compound & case & functional & remark & ⁶⁷Zn isotropic hyperfine interaction A$_{iso}$ [MHz] & axial hyperfine parameter b(⁶⁷Zn) (where A∥ = a + 2b) [MHz] \\
\hline
B4 ZnO & V$_{Zn}$–F$_{O}$ center, charge 0, spin 1/2, about C1 symmetry, nucleus: Zn with 4 O at 1.93 to 2.01 Å, 2.01 Å from the atom with the most spin & HSE & the isotropic part lacks core polarization & -18.1 & 2.26 \\